DFT results

| formula | space group | theory | volume [A^3/atom] |
|---|---|---|---|
| RbAgF$_4$ (rubidium silver fluoride) | I4/mcm, No. 140 | PBE0 | 19 |